First-principles data

| formula | case | theory | remark | potential energy (relative to the slab at rest and the projectile far away) [eV] |
|---|---|---|---|---|
| rearranged form of amorphous Si3N4 with F and NH | one impact of a neutral 50 eV Ar atom, incident at 75° from the normal, on a line that passes 0.80 Å from H 0.7 Å above the top and 1.53 Å from N at the top, slab at 0 K, at the moment of the greatest force on the projectile | RPBE on r2SCAN geometries | not checked against measurements; one trajectory, not a mean; a learned potential made the glass | 13.22 |